Relaxed structures from a DFT study of Mg at the coherent interface of Ir(111) with Ru(0001)

They can include metastable forms and reference structures, such as a clean host or a free molecule. Learned potentials proposed many of the starting structures, and made any amorphous part.

A periodic cell (Ir71MgRu48), relaxed in r2SCAN with the first 24 atoms held:
120
Lattice="8.1561 4.7089 0 -8.1561 4.7089 0 0 0 21.8295" pbc="T T T"
Ru -1.365 2.355 18.34
Ru 1.353 2.355 18.34
Ru 4.072 2.355 18.34
Ru -5.443 4.709 18.34
Ru -2.725 4.709 18.34
Ru -0.006 4.709 18.34
Ru 2.713 4.709 18.34
Ru 5.431 4.709 18.34
Ru 8.15 4.709 18.34
Ru -1.365 7.064 18.34
Ru 1.353 7.064 18.34
Ru 4.072 7.064 18.34
Ir -0.006 1.57 20.512
Ir 2.712 1.57 20.512
Ir -4.084 3.924 20.512
Ir -1.365 3.924 20.512
Ir 1.353 3.924 20.512
Ir 4.072 3.924 20.512
Ir 6.791 3.924 20.512
Ir -2.725 6.279 20.512
Ir -0.006 6.279 20.512
Ir 2.713 6.279 20.512
Ir 5.431 6.279 20.512
Ir 1.353 8.633 20.512
Ir 1.356 0.783 0.939
Ir -2.725 3.14 0.936
Ir -0.006 3.139 0.928
Ir 2.714 3.14 0.931
Ir 5.431 3.142 0.939
Ir -4.083 5.495 0.927
Ir -1.366 5.494 0.928
Ir 1.351 5.493 0.939
Ir 4.072 5.495 0.928
Ir 6.792 5.495 0.928
Ir -0.005 7.849 0.931
Ir 2.713 7.848 0.928
Ir 4.071 2.35 3.148
Ir -1.365 2.356 3.147
Ir 1.351 2.359 3.147
Ir -5.45 4.714 3.134
Ir -2.723 4.708 3.147
Ir 0.001 4.713 3.134
Ir 2.719 4.711 3.148
Ir 5.432 4.701 3.134
Ir 8.145 4.711 3.148
Ir -1.362 7.06 3.147
Ir 1.358 7.069 3.148
Ir 4.074 7.065 3.147
Ir -0.018 1.575 5.375
Ir 2.711 1.567 5.365
Ir -4.088 3.926 5.353
Ir -1.362 3.926 5.353
Ir 1.351 3.927 5.365
Ir 4.074 3.923 5.365
Ir 6.787 3.924 5.365
Ir -2.726 6.266 5.375
Ir -0.005 6.276 5.365
Ir 2.723 6.285 5.375
Ir 5.431 6.274 5.353
Ir 1.353 8.636 5.365
Ir 1.354 0.785 7.578
Mg -2.725 3.139 7.6
Ir -0.001 3.138 7.576
Ir 2.712 3.14 7.58
Ir 5.431 3.14 7.578
Ir -4.086 5.498 7.576
Ir -1.364 5.499 7.576
Ir 1.352 5.493 7.578
Ir 4.068 5.489 7.576
Ir 6.793 5.49 7.576
Ir -0.006 7.848 7.58
Ir 2.707 7.847 7.576
Ir -0.004 0.002 9.827
Ir -1.351 2.347 9.846
Ir 1.353 2.352 9.826
Ir 4.075 2.355 9.827
Ir -5.431 4.703 9.818
Ir -2.724 4.725 9.846
Ir -0.017 4.703 9.818
Ir 2.712 4.712 9.826
Ir 5.432 4.723 9.818
Ir -1.368 7.065 9.826
Ir 1.355 7.062 9.826
Ir 4.058 7.056 9.847
Ru -0.008 1.568 12.007
Ru 2.712 1.566 11.998
Ru -4.091 3.924 12.005
Ru -1.365 3.925 12.005
Ru 1.348 3.921 11.999
Ru 4.07 3.926 11.999
Ru 6.787 3.925 11.998
Ru -2.728 6.278 12.007
Ru -0.012 6.276 11.999
Ru 2.709 6.277 12.007
Ru 5.428 6.273 12.005
Ru 1.353 8.63 11.999
Ru -1.368 2.354 14.113
Ru 1.353 2.353 14.107
Ru 4.07 2.356 14.107
Ru -5.444 4.708 14.109
Ru -2.727 4.707 14.113
Ru -0.008 4.708 14.108
Ru 2.709 4.707 14.106
Ru 5.43 4.709 14.109
Ru 8.15 4.707 14.107
Ru -1.367 7.065 14.107
Ru 1.349 7.061 14.106
Ru 4.071 7.063 14.113
Ru -0.007 1.569 16.23
Ru 2.71 1.569 16.23
Ru -4.086 3.923 16.231
Ru -1.366 3.924 16.23
Ru 1.352 3.924 16.23
Ru 4.07 3.923 16.229
Ru 6.789 3.922 16.23
Ru -2.726 6.278 16.23
Ru -0.007 6.278 16.23
Ru 2.711 6.278 16.23
Ru 5.43 6.277 16.231
Ru 1.351 8.632 16.229

A periodic cell (Ir71MgRu48), relaxed in r2SCAN with the first 24 atoms held:
120
Lattice="8.1561 4.7089 0 -8.1561 4.7089 0 0 0 21.8295" pbc="T T T"
Ru -1.365 2.355 18.34
Ru 1.353 2.355 18.34
Ru 4.072 2.355 18.34
Ru -5.443 4.709 18.34
Ru -2.725 4.709 18.34
Ru -0.006 4.709 18.34
Ru 2.713 4.709 18.34
Ru 5.431 4.709 18.34
Ru 8.15 4.709 18.34
Ru -1.365 7.064 18.34
Ru 1.353 7.064 18.34
Ru 4.072 7.064 18.34
Ir -0.006 1.57 20.512
Ir 2.712 1.57 20.512
Ir -4.084 3.924 20.512
Ir -1.365 3.924 20.512
Ir 1.353 3.924 20.512
Ir 4.072 3.924 20.512
Ir 6.791 3.924 20.512
Ir -2.725 6.279 20.512
Ir -0.006 6.279 20.512
Ir 2.713 6.279 20.512
Ir 5.431 6.279 20.512
Ir 1.353 8.633 20.512
Ir 1.355 0.785 0.932
Ir -2.724 3.14 0.931
Ir -0.005 3.14 0.932
Ir 2.714 3.141 0.931
Ir 5.432 3.139 0.931
Ir -4.084 5.495 0.931
Ir -1.365 5.495 0.932
Ir 1.355 5.495 0.931
Ir 4.072 5.494 0.933
Ir 6.791 5.495 0.931
Ir -0.005 7.848 0.931
Ir 2.712 7.85 0.931
Ir -0.004 0.002 3.142
Ir -1.364 2.355 3.148
Ir 1.354 2.355 3.142
Ir 4.074 2.355 3.145
Ir -2.723 4.71 3.142
Ir -0.006 4.71 3.142
Ir 5.432 4.711 3.142
Ir 1.354 7.065 3.145
Ir 4.074 7.064 3.142
Ir -5.44 4.708 3.151
Ir 2.712 4.709 3.151
Ir -1.365 7.067 3.151
Ir 1.359 3.928 5.349
Ir -0.007 1.571 5.362
Ir 2.71 1.573 5.365
Ir -4.092 3.928 5.35
Ir -1.365 3.923 5.362
Ir 4.076 3.925 5.365
Ir -2.727 6.274 5.365
Ir -0.005 6.275 5.365
Ir 2.715 6.282 5.365
Ir 5.432 6.279 5.363
Ir -1.366 8.625 5.35
Ir 1.348 8.633 5.365
Ir 1.343 0.791 7.587
Ir -5.442 3.142 7.578
Ir -2.733 3.144 7.565
Ir 0.002 3.144 7.564
Ir 2.711 3.142 7.579
Ir 5.434 3.139 7.579
Ir -4.086 5.491 7.578
Ir -1.366 5.482 7.587
Ir 1.354 5.492 7.579
Ir 4.082 5.5 7.586
Ir 6.791 5.484 7.565
Ir -0.01 7.848 7.578
Mg -1.365 2.355 9.779
Ir 1.367 2.352 9.825
Ir 4.072 2.354 9.829
Ir -5.444 4.709 9.833
Ir -2.731 4.724 9.825
Ir -0.002 4.722 9.825
Ir 2.712 4.709 9.831
Ir 5.421 4.699 9.825
Ir -1.365 7.064 9.833
Ir 1.352 7.064 9.829
Ir 4.058 7.06 9.825
Ir 0.003 9.406 9.825
Ru -0.006 1.565 12.028
Ru 2.708 1.568 12.001
Ru -4.072 3.914 11.988
Ru -1.369 3.927 12.028
Ru 1.336 3.914 11.988
Ru 4.069 3.924 12
Ru 6.788 3.94 11.988
Ru -2.727 6.275 12.001
Ru -0.01 6.276 12.001
Ru 2.711 6.277 12
Ru 5.425 6.275 12.028
Ru 1.349 8.633 12.001
Ru -1.368 2.353 14.096
Ru 1.356 2.357 14.114
Ru 4.07 2.353 14.108
Ru -5.441 4.706 14.107
Ru -2.732 4.71 14.115
Ru -0.003 4.71 14.114
Ru 2.706 4.705 14.105
Ru 5.43 4.704 14.114
Ru -1.367 7.067 14.107
Ru 1.351 7.063 14.108
Ru 4.067 7.065 14.114
Ru -0.009 9.412 14.115
Ru -0.009 1.57 16.23
Ru 2.714 1.568 16.232
Ru -4.086 3.923 16.224
Ru -1.367 3.922 16.23
Ru 1.352 3.924 16.224
Ru 4.068 3.922 16.233
Ru 6.789 3.924 16.224
Ru -2.726 6.281 16.232
Ru -0.007 6.281 16.232
Ru 2.709 6.276 16.233
Ru 5.431 6.279 16.232
Ru 1.354 8.631 16.232

A slab (Ir71MgRu48), relaxed in r2SCAN with the first 24 atoms held:
120
Lattice="8.1561 4.7089 0 -8.1561 4.7089 0 0 0 32.53" pbc="T T F"
Ru -1.365 2.354 12.793
Ru 1.354 2.354 12.793
Ru 4.073 2.354 12.793
Ru -5.443 4.709 12.793
Ru -2.724 4.709 12.793
Ru -0.005 4.709 12.793
Ru 2.713 4.709 12.793
Ru 5.432 4.709 12.793
Ru 8.151 4.709 12.793
Ru -1.365 7.063 12.793
Ru 1.354 7.063 12.793
Ru 4.073 7.063 12.793
Ir -0.005 1.57 14.965
Ir 2.713 1.569 14.965
Ir -4.083 3.924 14.965
Ir -1.365 3.924 14.965
Ir 1.354 3.924 14.965
Ir 4.073 3.924 14.965
Ir 6.791 3.924 14.965
Ir -2.724 6.278 14.965
Ir -0.005 6.278 14.965
Ir 2.713 6.278 14.965
Ir 5.432 6.278 14.965
Ir 1.354 8.633 14.965
Ru -0.007 1.569 6.505
Ru 2.712 1.569 6.505
Ru -4.084 3.923 6.505
Ru -1.366 3.923 6.505
Ru 1.353 3.923 6.505
Ru 4.072 3.923 6.505
Ru 6.79 3.923 6.505
Ru -2.725 6.278 6.505
Ru -0.006 6.278 6.505
Ru 2.712 6.278 6.505
Ru 5.431 6.278 6.505
Ru 1.353 8.632 6.505
Ru -1.365 2.354 8.546
Ru 1.353 2.354 8.546
Ru 4.072 2.354 8.546
Ru -5.443 4.708 8.546
Ru -2.724 4.708 8.546
Ru -0.006 4.708 8.546
Ru 2.713 4.708 8.546
Ru 5.432 4.709 8.546
Ru 8.15 4.709 8.546
Ru -1.365 7.063 8.546
Ru 1.353 7.063 8.546
Ru 4.072 7.063 8.546
Ru -0.007 1.568 10.677
Ru 2.711 1.568 10.676
Ru -4.086 3.922 10.676
Ru -1.367 3.923 10.677
Ru 1.351 3.922 10.676
Ru 4.071 3.923 10.676
Ru 6.789 3.923 10.676
Ru -2.726 6.277 10.676
Ru -0.008 6.277 10.676
Ru 2.711 6.277 10.676
Ru 5.429 6.277 10.676
Ru 1.352 8.632 10.676
Ir -1.363 0.788 17.212
Ir 1.357 0.785 17.215
Ir -2.721 3.139 17.212
Ir -0.006 3.139 17.212
Ir 2.715 3.14 17.213
Ir 5.434 3.14 17.213
Ir -4.082 5.494 17.213
Ir -1.363 5.496 17.215
Ir 1.356 5.495 17.213
Ir 4.073 5.494 17.215
Ir -0.004 7.85 17.213
Ir 2.715 7.849 17.213
Ir -0.002 0.004 19.428
Ir -4.079 2.355 19.429
Ir -1.362 2.356 19.439
Ir 1.355 2.355 19.428
Ir 4.075 2.356 19.424
Ir -5.435 4.708 19.439
Ir -2.719 4.71 19.428
Ir -0.004 4.71 19.428
Ir 2.711 4.708 19.439
Ir 5.434 4.713 19.429
Ir -1.362 7.071 19.439
Ir 1.356 7.065 19.424
Ir -4.084 3.928 21.648
Ir 1.36 3.928 21.647
Ir 6.794 3.922 21.648
Ir -2.719 1.573 21.662
Ir -0.005 1.573 21.663
Ir 2.712 1.579 21.655
Ir -1.362 3.924 21.663
Ir 4.084 3.926 21.656
Ir -2.725 6.273 21.655
Ir 0.001 6.273 21.655
Ir 2.72 6.288 21.656
Ir 1.349 8.635 21.655
Ir -5.439 3.153 23.85
Ir 2.714 3.152 23.849
Ir -4.09 5.489 23.849
Ir 1.365 5.489 23.849
Ir -2.71 7.845 23.85
Ir -0.013 7.846 23.849
Ir -1.362 0.81 23.894
Ir 1.342 0.795 23.876
Ir -2.701 3.13 23.894
Ir -0.022 3.13 23.894
Ir -1.362 5.479 23.876
Ir 4.09 5.504 23.875
Ir 1.394 2.344 26.023
Ir 4.077 2.358 26.036
Ir -5.43 4.706 26.034
Ir -2.727 4.749 26.023
Ir 0.005 4.75 26.023
Ir 2.708 4.706 26.033
Ir 5.407 4.686 26.023
Ir -1.362 7.077 26.034
Ir 1.359 7.066 26.036
Ir 4.04 7.054 26.023
Ir 0.027 9.396 26.023
Mg -1.36 2.358 26.547

A slab (Ir71MgRu48), relaxed in r2SCAN with the first 24 atoms held:
120
Lattice="8.1561 4.7089 0 -8.1561 4.7089 0 0 0 32.53" pbc="T T F"
Ru -1.365 2.354 12.793
Ru 1.354 2.354 12.793
Ru 4.073 2.354 12.793
Ru -5.443 4.709 12.793
Ru -2.724 4.709 12.793
Ru -0.005 4.709 12.793
Ru 2.713 4.709 12.793
Ru 5.432 4.709 12.793
Ru 8.151 4.709 12.793
Ru -1.365 7.063 12.793
Ru 1.354 7.063 12.793
Ru 4.073 7.063 12.793
Ir -0.005 1.57 14.965
Ir 2.713 1.569 14.965
Ir -4.083 3.924 14.965
Ir -1.365 3.924 14.965
Ir 1.354 3.924 14.965
Ir 4.073 3.924 14.965
Ir 6.791 3.924 14.965
Ir -2.724 6.278 14.965
Ir -0.005 6.278 14.965
Ir 2.713 6.278 14.965
Ir 5.432 6.278 14.965
Ir 1.354 8.633 14.965
Ru -0.007 1.569 6.504
Ru 2.712 1.569 6.504
Ru -4.084 3.923 6.504
Ru -1.366 3.923 6.505
Ru 1.353 3.924 6.504
Ru 4.072 3.923 6.504
Ru 6.79 3.923 6.504
Ru -2.725 6.278 6.504
Ru -0.006 6.278 6.504
Ru 2.712 6.278 6.504
Ru 5.431 6.278 6.504
Ru 1.353 8.633 6.504
Ru -1.365 2.354 8.546
Ru 1.353 2.354 8.545
Ru 4.072 2.354 8.545
Ru -5.443 4.709 8.546
Ru -2.725 4.708 8.546
Ru -0.006 4.708 8.546
Ru 2.713 4.709 8.545
Ru 5.431 4.708 8.546
Ru 8.15 4.709 8.545
Ru -1.365 7.063 8.545
Ru 1.353 7.063 8.545
Ru 4.072 7.063 8.546
Ru -0.008 1.568 10.676
Ru 2.71 1.568 10.675
Ru -4.086 3.922 10.676
Ru -1.367 3.922 10.676
Ru 1.352 3.923 10.675
Ru 4.07 3.922 10.675
Ru 6.789 3.922 10.675
Ru -2.727 6.277 10.676
Ru -0.008 6.277 10.675
Ru 2.711 6.277 10.676
Ru 5.429 6.277 10.676
Ru 1.351 8.632 10.675
Ir -1.362 0.786 17.209
Ir 1.359 0.784 17.222
Ir -2.723 3.14 17.218
Ir -0.003 3.139 17.209
Ir 2.715 3.14 17.215
Ir 5.434 3.144 17.222
Ir -4.081 5.496 17.209
Ir -1.364 5.496 17.209
Ir 1.352 5.493 17.221
Ir 4.073 5.495 17.209
Ir -0.004 7.849 17.215
Ir 2.715 7.848 17.209
Ir -0.006 0.003 19.433
Ir -4.079 2.358 19.433
Ir -1.363 2.358 19.432
Ir 1.355 2.359 19.433
Ir 4.075 2.353 19.433
Ir -5.446 4.714 19.42
Ir -2.721 4.71 19.432
Ir 0.003 4.715 19.42
Ir 2.72 4.712 19.433
Ir 5.434 4.704 19.42
Ir -1.361 7.062 19.433
Ir 1.359 7.068 19.433
Ir -4.089 3.932 21.644
Ir -1.355 3.931 21.643
Ir 5.436 6.271 21.644
Ir -0.018 1.58 21.667
Ir 2.716 1.573 21.662
Ir -6.801 3.926 21.663
Ir 1.358 3.926 21.662
Ir 4.075 3.926 21.662
Ir 6.795 3.926 21.662
Ir -2.722 6.264 21.667
Ir -0.002 6.282 21.662
Ir 2.73 6.289 21.668
Ir -1.368 0.794 23.875
Ir 1.354 0.791 23.861
Ir -5.432 3.144 23.873
Mg -2.721 3.142 23.877
Ir -0.011 3.144 23.873
Ir 2.716 3.142 23.862
Ir 5.436 3.138 23.861
Ir -4.078 5.488 23.875
Ir -1.364 5.488 23.873
Ir 1.361 5.499 23.863
Ir 4.081 5.503 23.873
Ir -0.003 7.851 23.862
Ir -4.075 2.36 26.048
Ir -1.368 2.361 26.046
Ir 1.361 2.365 26.029
Ir 4.07 2.359 26.028
Ir -5.422 4.701 26.026
Ir -2.72 4.704 26.046
Ir -0.02 4.701 26.028
Ir 2.72 4.705 26.028
Ir 5.435 4.733 26.026
Ir -1.353 7.066 26.029
Ir 1.353 7.073 26.028
Ir -0.004 9.415 26.028

A slab (Ir72MgRu48), relaxed in r2SCAN with the first 24 atoms held:
121
Lattice="8.1561 4.7089 0 -8.1561 4.7089 0 0 0 32.53" pbc="T T F"
Ru -1.365 2.354 12.793
Ru 1.354 2.354 12.793
Ru 4.073 2.354 12.793
Ru -5.443 4.709 12.793
Ru -2.724 4.709 12.793
Ru -0.005 4.709 12.793
Ru 2.713 4.709 12.793
Ru 5.432 4.709 12.793
Ru 8.151 4.709 12.793
Ru -1.365 7.063 12.793
Ru 1.354 7.063 12.793
Ru 4.073 7.063 12.793
Ir -0.005 1.57 14.965
Ir 2.713 1.569 14.965
Ir -4.083 3.924 14.965
Ir -1.365 3.924 14.965
Ir 1.354 3.924 14.965
Ir 4.073 3.924 14.965
Ir 6.791 3.924 14.965
Ir -2.724 6.278 14.965
Ir -0.005 6.278 14.965
Ir 2.713 6.278 14.965
Ir 5.432 6.278 14.965
Ir 1.354 8.633 14.965
Mg 1.347 0.779 4.376
Ru -2.721 1.573 6.501
Ru -0.054 1.594 6.501
Ru 2.757 1.593 6.499
Ru -4.097 3.929 6.49
Ru -1.37 3.914 6.501
Ru 1.353 3.908 6.49
Ru 4.074 3.914 6.501
Ru 6.801 3.928 6.49
Ru -2.731 6.283 6.501
Ru 0.001 6.278 6.5
Ru 2.704 6.277 6.501
Ru 1.352 8.577 6.501
Ru 1.353 2.356 8.548
Ru -5.441 4.705 8.548
Ru -2.724 4.707 8.54
Ru -0.007 4.708 8.539
Ru 2.713 4.708 8.539
Ru 5.43 4.707 8.539
Ru 8.146 4.705 8.547
Ru -1.366 7.06 8.539
Ru 4.072 7.06 8.539
Ru -1.373 2.357 8.556
Ru 4.078 2.357 8.556
Ru 1.353 7.053 8.556
Ru -0.007 1.566 10.67
Ru 2.709 1.566 10.67
Ru -4.086 3.922 10.671
Ru -1.367 3.924 10.675
Ru 1.351 3.922 10.671
Ru 4.07 3.924 10.675
Ru 6.789 3.922 10.672
Ru -2.725 6.275 10.675
Ru -0.01 6.275 10.675
Ru 2.713 6.275 10.675
Ru 5.428 6.275 10.675
Ru 1.351 8.633 10.67
Ir 1.356 0.786 17.214
Ir -5.441 3.14 17.214
Ir -2.722 3.14 17.215
Ir -0.003 3.14 17.214
Ir 2.715 3.14 17.214
Ir 5.433 3.14 17.215
Ir -4.082 5.495 17.214
Ir -1.363 5.495 17.215
Ir 1.356 5.495 17.215
Ir 4.074 5.495 17.215
Ir 6.793 5.495 17.214
Ir -0.004 7.849 17.214
Ir -0.002 0.002 19.431
Ir -4.081 2.356 19.431
Ir -1.362 2.357 19.431
Ir 1.357 2.357 19.431
Ir 4.076 2.357 19.43
Ir -5.44 4.711 19.431
Ir -2.721 4.711 19.431
Ir -0.003 4.711 19.431
Ir 2.716 4.711 19.431
Ir 5.435 4.711 19.431
Ir -1.362 7.065 19.431
Ir 1.357 7.065 19.431
Ir -2.721 1.572 21.658
Ir -0.003 1.572 21.657
Ir 2.716 1.572 21.657
Ir -6.8 3.926 21.657
Ir -4.081 3.926 21.658
Ir -1.362 3.926 21.658
Ir 1.356 3.926 21.658
Ir 4.075 3.926 21.658
Ir 6.794 3.926 21.658
Ir -2.722 6.28 21.658
Ir -0.003 6.281 21.658
Ir 2.716 6.281 21.658
Ir -1.362 0.787 23.865
Ir 1.357 0.787 23.866
Ir -5.44 3.142 23.865
Ir -2.721 3.142 23.865
Ir -0.003 3.142 23.865
Ir 2.716 3.142 23.865
Ir 5.435 3.142 23.865
Ir -4.08 5.496 23.865
Ir -1.362 5.496 23.865
Ir 1.357 5.496 23.865
Ir 4.075 5.496 23.865
Ir -0.003 7.85 23.865
Ir -0.002 0.003 26.036
Ir -4.08 2.357 26.036
Ir -1.362 2.357 26.036
Ir 1.357 2.357 26.036
Ir 4.076 2.357 26.036
Ir -5.44 4.711 26.036
Ir -2.721 4.712 26.036
Ir -0.002 4.712 26.036
Ir 2.716 4.712 26.036
Ir 5.435 4.712 26.036
Ir -1.362 7.066 26.036
Ir 1.357 7.066 26.036

A slab (Ir72MgRu48), relaxed in r2SCAN with the first 24 atoms held:
121
Lattice="8.1561 4.7089 0 -8.1561 4.7089 0 0 0 32.53" pbc="T T F"
Ru -1.365 2.354 12.793
Ru 1.354 2.354 12.793
Ru 4.073 2.354 12.793
Ru -5.443 4.709 12.793
Ru -2.724 4.709 12.793
Ru -0.005 4.709 12.793
Ru 2.713 4.709 12.793
Ru 5.432 4.709 12.793
Ru 8.151 4.709 12.793
Ru -1.365 7.063 12.793
Ru 1.354 7.063 12.793
Ru 4.073 7.063 12.793
Ir -0.005 1.57 14.965
Ir 2.713 1.569 14.965
Ir -4.083 3.924 14.965
Ir -1.365 3.924 14.965
Ir 1.354 3.924 14.965
Ir 4.073 3.924 14.965
Ir 6.791 3.924 14.965
Ir -2.724 6.278 14.965
Ir -0.005 6.278 14.965
Ir 2.713 6.278 14.965
Ir 5.432 6.278 14.965
Ir 1.354 8.633 14.965
Mg 5.43 4.705 4.382
Ru -2.725 1.622 6.496
Ru -0.012 1.566 6.498
Ru 2.713 1.579 6.5
Ru -4.076 3.915 6.499
Ru -1.376 3.915 6.499
Ru 1.363 3.917 6.5
Ru 4.023 3.895 6.498
Ru -2.726 6.284 6.498
Ru -0.009 6.288 6.5
Ru 2.717 6.274 6.498
Ru -1.318 8.604 6.498
Ru 1.341 8.627 6.499
Ru 1.353 2.353 8.539
Ru -5.444 4.708 8.542
Ru -2.725 4.709 8.539
Ru -0.006 4.707 8.542
Ru 5.431 4.708 8.532
Ru 1.354 7.062 8.539
Ru 0.002 0.003 8.553
Ru -1.359 2.359 8.552
Ru 2.704 4.712 8.552
Ru -4.086 7.053 8.552
Ru -1.365 7.053 8.553
Ru 4.065 7.067 8.552
Ru -0.009 1.567 10.675
Ru 2.709 1.567 10.676
Ru -4.086 3.925 10.676
Ru -1.367 3.925 10.676
Ru 1.349 3.921 10.676
Ru 4.072 3.923 10.667
Ru 6.786 3.923 10.668
Ru -2.726 6.278 10.675
Ru -0.006 6.276 10.676
Ru 2.712 6.277 10.675
Ru 5.429 6.274 10.668
Ru 1.354 8.63 10.676
Ir 1.355 0.785 17.215
Ir -2.723 3.141 17.215
Ir -0.004 3.14 17.215
Ir 2.715 3.14 17.215
Ir 5.434 3.14 17.214
Ir -4.082 5.495 17.215
Ir -1.363 5.495 17.215
Ir 1.356 5.494 17.215
Ir 4.074 5.495 17.214
Ir 6.793 5.495 17.214
Ir -0.003 7.849 17.215
Ir 2.715 7.849 17.215
Ir -0.002 0.002 19.431
Ir -4.081 2.356 19.431
Ir -1.362 2.356 19.431
Ir 1.357 2.356 19.431
Ir 4.076 2.356 19.431
Ir -5.44 4.711 19.431
Ir -2.721 4.71 19.431
Ir -0.002 4.71 19.431
Ir 2.716 4.711 19.431
Ir 5.435 4.711 19.431
Ir -1.362 7.065 19.431
Ir 1.357 7.065 19.431
Ir -2.722 1.571 21.658
Ir -0.003 1.571 21.658
Ir 2.716 1.571 21.658
Ir -6.8 3.925 21.658
Ir -4.081 3.926 21.658
Ir -1.362 3.926 21.658
Ir 1.356 3.925 21.658
Ir 4.075 3.926 21.658
Ir 6.794 3.926 21.658
Ir -2.722 6.28 21.658
Ir -0.003 6.28 21.658
Ir 2.716 6.28 21.658
Ir -1.362 0.787 23.866
Ir 1.357 0.787 23.866
Ir -5.44 3.141 23.866
Ir -2.721 3.141 23.866
Ir -0.003 3.141 23.866
Ir 2.716 3.141 23.866
Ir 5.435 3.141 23.866
Ir -4.081 5.495 23.866
Ir -1.362 5.495 23.866
Ir 1.357 5.495 23.866
Ir 4.075 5.495 23.866
Ir -0.003 7.85 23.866
Ir -0.002 0.002 26.036
Ir -4.08 2.356 26.036
Ir -1.362 2.357 26.036
Ir 1.357 2.356 26.036
Ir 4.076 2.356 26.036
Ir -5.44 4.711 26.036
Ir -2.721 4.711 26.036
Ir -0.002 4.711 26.036
Ir 2.716 4.711 26.036
Ir 5.435 4.711 26.036
Ir -1.362 7.065 26.036
Ir 1.357 7.065 26.036

A slab (Ir72MgRu48), relaxed in r2SCAN with the first 24 atoms held:
121
Lattice="8.1561 4.7089 0 -8.1561 4.7089 0 0 0 32.53" pbc="T T F"
Ru -1.365 2.354 12.793
Ru 1.354 2.354 12.793
Ru 4.073 2.354 12.793
Ru -5.443 4.709 12.793
Ru -2.724 4.709 12.793
Ru -0.005 4.709 12.793
Ru 2.713 4.709 12.793
Ru 5.432 4.709 12.793
Ru 8.151 4.709 12.793
Ru -1.365 7.063 12.793
Ru 1.354 7.063 12.793
Ru 4.073 7.063 12.793
Ir -0.005 1.57 14.965
Ir 2.713 1.569 14.965
Ir -4.083 3.924 14.965
Ir -1.365 3.924 14.965
Ir 1.354 3.924 14.965
Ir 4.073 3.924 14.965
Ir 6.791 3.924 14.965
Ir -2.724 6.278 14.965
Ir -0.005 6.278 14.965
Ir 2.713 6.278 14.965
Ir 5.432 6.278 14.965
Ir 1.354 8.633 14.965
Mg 8.152 4.71 4.382
Ru -0.007 1.622 6.498
Ru 2.707 1.565 6.497
Ru -4.095 3.919 6.499
Ru -1.359 3.915 6.499
Ru 1.345 3.915 6.499
Ru 4.08 3.919 6.498
Ru 6.744 3.895 6.497
Ru -2.724 6.286 6.499
Ru -0.007 6.283 6.497
Ru 2.71 6.286 6.499
Ru 5.436 6.274 6.497
Ru 1.399 8.604 6.498
Ru 4.071 2.353 8.538
Ru -2.725 4.708 8.541
Ru -0.006 4.708 8.538
Ru 2.712 4.707 8.541
Ru 8.15 4.707 8.532
Ru 4.072 7.062 8.538
Ru -1.373 2.358 8.552
Ru 1.361 2.358 8.553
Ru -5.435 4.711 8.552
Ru 5.422 4.711 8.552
Ru -1.367 7.052 8.552
Ru 1.354 7.053 8.552
Ru -0.008 1.565 10.667
Ru 2.71 1.567 10.675
Ru -4.084 3.921 10.676
Ru -1.367 3.925 10.676
Ru 1.351 3.925 10.676
Ru 4.068 3.921 10.676
Ru 6.791 3.923 10.667
Ru -2.729 6.275 10.676
Ru -0.008 6.277 10.675
Ru 2.713 6.276 10.676
Ru 5.43 6.276 10.675
Ru 1.349 8.632 10.667
Ir 1.356 0.786 17.214
Ir -2.722 3.14 17.214
Ir -0.004 3.141 17.215
Ir 2.715 3.14 17.214
Ir 5.433 3.14 17.215
Ir -4.082 5.495 17.214
Ir -1.363 5.495 17.214
Ir 1.356 5.495 17.214
Ir 4.075 5.494 17.214
Ir 6.793 5.495 17.214
Ir -0.004 7.849 17.214
Ir 2.716 7.849 17.215
Ir -0.002 0.002 19.43
Ir -4.081 2.357 19.431
Ir -1.362 2.357 19.431
Ir 1.357 2.357 19.431
Ir 4.076 2.356 19.43
Ir -5.44 4.711 19.431
Ir -2.721 4.711 19.431
Ir -0.002 4.711 19.431
Ir 2.716 4.711 19.431
Ir 5.435 4.711 19.431
Ir -1.362 7.065 19.431
Ir 1.357 7.065 19.431
Ir -2.721 1.571 21.657
Ir -0.003 1.572 21.657
Ir 2.716 1.572 21.657
Ir -6.8 3.926 21.657
Ir -4.081 3.926 21.658
Ir -1.362 3.926 21.658
Ir 1.356 3.926 21.658
Ir 4.075 3.926 21.658
Ir 6.794 3.926 21.657
Ir -2.722 6.281 21.658
Ir -0.003 6.281 21.657
Ir 2.716 6.281 21.658
Ir -1.362 0.787 23.866
Ir 1.357 0.787 23.865
Ir -5.44 3.142 23.865
Ir -2.721 3.142 23.865
Ir -0.002 3.141 23.865
Ir 2.716 3.142 23.865
Ir 5.435 3.142 23.865
Ir -4.08 5.496 23.865
Ir -1.362 5.496 23.865
Ir 1.357 5.496 23.865
Ir 4.075 5.496 23.865
Ir -0.003 7.85 23.866
Ir -0.002 0.003 26.035
Ir -4.08 2.357 26.036
Ir -1.362 2.357 26.036
Ir 1.357 2.357 26.036
Ir 4.076 2.357 26.036
Ir -5.439 4.712 26.036
Ir -2.721 4.712 26.036
Ir -0.002 4.712 26.036
Ir 2.716 4.712 26.036
Ir 5.435 4.712 26.036
Ir -1.362 7.066 26.036
Ir 1.357 7.066 26.036
